First-principles data

bare InP(110) following nitrogen adsorption, 2.7 × 10¹⁴ cm⁻² N added, 1.47 nm² cell; r2SCAN+rVV10 (remark: a rebuilt layer, which a real surface needn't reach; from a provisional projection); mean ICOHP of the intact In–P back bonds before modification, for surface In bonded to 1 N of the added atoms -4.46 eV; bond-averaged ICOHP for intact back bonds from surface In with 1 added N to neighboring P, after modification -4.66 eV